Relaxed structures from a DFT study of gaseous Nb(O)Et3; name: triethyloxoniobium

They can include metastable forms and fragments. An ion may have rearranged or come apart. Learned potentials proposed many of the starting structures.

The neutral form of Nb(O)Et3 (6 C, 15 H, 1 Nb and 1 O atoms, singlet), relaxed in ωB97X-D3(BJ):
23
pbc="F F F"
Nb 1.028 -0.022 -0.151
O 2.683 0.078 0.171
C 0.519 -1.048 2.677
C 0.245 -1.475 1.229
H 1.598 -1.077 2.897
H 0.009 -1.697 3.41
H 0.176 -0.017 2.876
H -0.845 -1.549 1.037
H 0.673 -2.472 1.022
C -0.701 -0.522 -2.561
C 0.782 -0.666 -2.185
H -1.365 -1.032 -1.839
H -0.931 -0.954 -3.549
H -1.013 0.536 -2.596
H 1.1 -1.727 -2.221
H 1.438 -0.123 -2.887
C -1.319 1.753 0.556
C 0.149 1.92 0.132
H -1.88 1.094 -0.13
H -1.404 1.315 1.565
H -1.862 2.713 0.579
H 0.706 2.564 0.831
H 0.214 2.409 -0.863

The cation of Nb(O)Et3 (6 C, 15 H, 1 Nb and 1 O atoms, charge +1, doublet), relaxed in ωB97X-D3(BJ):
23
pbc="F F F"
Nb -0.367 0.066 -0.378
O -1.352 1.401 -0.527
C 0.521 1.511 2.572
C 0.046 0.197 2.082
H 1.599 1.667 2.415
H 0.356 1.543 3.671
H -0.058 2.349 2.154
H 0.692 -0.689 2.184
H -1.039 0.002 2.061
C -1.768 -1.6 -1.511
C -1.639 -1.608 -0.013
H -1.421 -2.513 -2.014
H -1.088 -0.819 -2.035
H -2.763 -1.307 -1.871
H -2.573 -1.427 0.533
H -1.104 -2.48 0.395
C 1.99 0.762 -0.928
C 1.077 0.142 -1.955
H 2.895 0.181 -0.701
H 2.25 1.81 -1.129
H 1.504 0.85 0.115
H 1.413 -0.84 -2.322
H 0.828 0.802 -2.797

The anion of Nb(O)Et3 (6 C, 15 H, 1 Nb and 1 O atoms, charge -1, doublet), relaxed in ωB97X-D3(BJ):
23
pbc="F F F"
Nb 1.319 0.158 -0.225
O 2.975 -0.067 0.243
C 0.335 -1.067 2.559
C 0.211 -1.283 1.046
H 1.379 -1.218 2.888
H -0.303 -1.741 3.169
H 0.068 -0.031 2.837
H -0.847 -1.144 0.732
H 0.458 -2.335 0.795
C -0.721 -1.146 -2.386
C 0.696 -0.56 -2.273
H -0.822 -2.054 -1.767
H -1.02 -1.42 -3.42
H -1.485 -0.437 -2.016
H 1.438 -1.303 -2.628
H 0.793 0.299 -2.976
C -1.213 2.006 0.536
C 0.308 2.096 0.336
H -1.715 1.573 -0.35
H -1.463 1.344 1.383
H -1.706 2.982 0.731
H 0.787 2.504 1.248
H 0.527 2.842 -0.462

The neutral form of NbEt3 (6 C, 15 H and 1 Nb atoms, triplet), relaxed in ωB97X-D3(BJ):
22
pbc="F F F"
Nb 0.157 -0.255 -0.167
C -0.927 1.346 1.661
C 0.575 1.129 1.457
H -1.558 0.654 1.029
H -1.273 1.142 2.686
H -1.261 2.357 1.38
H 1.055 0.679 2.343
H 1.103 2.07 1.229
C -0.884 1.367 -1.777
C -1.546 0.033 -1.467
H -1.457 2.236 -1.422
H 0.129 1.507 -1.248
H -0.611 1.523 -2.83
H -2.589 0.125 -1.138
H -1.487 -0.675 -2.311
C 1.313 -2.337 0.614
C 1.663 -1.697 -0.723
H 2.112 -2.272 1.367
H 0.434 -1.822 1.155
H 0.957 -3.376 0.557
H 1.378 -2.325 -1.582
H 2.719 -1.408 -0.813

The cation of NbEt3 (6 C, 15 H and 1 Nb atoms, charge +1, doublet), relaxed in ωB97X-D3(BJ):
22
pbc="F F F"
Nb -0.102 -0.048 0.017
C -0.374 0.898 2.275
C 0.247 1.685 1.146
H -0.828 -0.115 1.931
H 0.33 0.596 3.063
H -1.267 1.353 2.724
H 1.298 1.974 1.292
H -0.358 2.546 0.82
C -0.474 1.028 -2.182
C -1.546 0.217 -1.47
H -0.721 2.09 -2.311
H 0.515 1.087 -1.594
H -0.142 0.601 -3.137
H -2.435 0.792 -1.17
H -1.854 -0.699 -1.997
C 0.822 -2.272 0.526
C 1.41 -1.387 -0.547
H 1.452 -2.389 1.419
H -0.175 -1.862 0.96
H 0.475 -3.256 0.18
H 1.282 -1.78 -1.568
H 2.446 -1.059 -0.378

The anion of NbEt3 (6 C, 15 H and 1 Nb atoms, charge -1, quartet), relaxed in ωB97X-D3(BJ):
22
pbc="F F F"
Nb 1.109 -0.832 0.438
C 0.914 1.436 -1.815
C 1.921 0.458 -1.189
H 0.486 2.115 -1.055
H 1.338 2.082 -2.613
H 0.06 0.899 -2.266
H 2.786 1.027 -0.78
H 2.355 -0.189 -1.983
C -1.749 -1.578 -0.796
C -0.462 -2.241 -0.279
H -2.233 -0.972 -0.009
H -2.517 -2.292 -1.163
H -1.537 -0.886 -1.632
H -0.021 -2.874 -1.082
H -0.713 -2.952 0.54
C -0.702 1.295 2.005
C 0.475 0.332 2.23
H -0.464 2.047 1.232
H -1.012 1.858 2.911
H -1.599 0.757 1.647
H 1.35 0.898 2.621
H 0.217 -0.389 3.038

The neutral form of Nb(O)Et2 (4 C, 10 H, 1 Nb and 1 O atoms, doublet), relaxed in ωB97X-D3(BJ):
16
pbc="F F F"
Nb -0.02 -0.772 0.115
O -0.019 -2.441 0.392
C -1.618 0.555 1.575
C -0.161 0.346 1.961
H -1.931 1.605 1.475
H -1.883 0.137 0.53
H -2.334 0.026 2.22
H -0.034 -0.222 2.891
H 0.418 1.281 2.01
C 0.616 -0.07 -2.241
C 1.645 -0.163 -1.124
H -0.468 -0.26 -1.887
H 0.522 0.92 -2.711
H 0.734 -0.831 -3.025
H 2.422 -0.915 -1.308
H 2.11 0.803 -0.875

The cation of Nb(O)Et2 (4 C, 10 H, 1 Nb and 1 O atoms, charge +1, singlet), relaxed in ωB97X-D3(BJ):
16
pbc="F F F"
Nb 0.253 -0.69 0.259
O 0.163 -2.334 0.472
C -1.557 0.543 1.414
C -0.214 0.33 2.052
H -1.82 1.587 1.192
H -1.639 0.066 0.343
H -2.39 0.032 1.916
H -0.224 -0.284 2.962
H 0.384 1.248 2.181
C 0.501 -0.028 -2.114
C 1.691 -0.198 -1.211
H -0.52 -0.244 -1.574
H 0.324 0.992 -2.482
H 0.442 -0.753 -2.936
H 2.378 -1.005 -1.496
H 2.227 0.737 -0.978

The anion of Nb(O)Et2 (4 C, 10 H, 1 Nb and 1 O atoms, charge -1, singlet), relaxed in ωB97X-D3(BJ):
16
pbc="F F F"
Nb 0.78 0.066 0.104
O 1.06 -0.419 1.724
C 0.022 -3.029 -0.614
C 0.36 -1.642 -1.166
H 0.608 -3.25 0.293
H -1.04 -3.082 -0.319
H 0.202 -3.854 -1.335
H 1.449 -1.606 -1.486
H -0.206 -1.429 -2.093
C -0.717 2.739 1.239
C -0.111 2.043 0.019
H -1.738 2.368 1.432
H -0.785 3.842 1.138
H -0.133 2.527 2.15
H -0.68 2.278 -0.902
H 0.93 2.448 -0.183
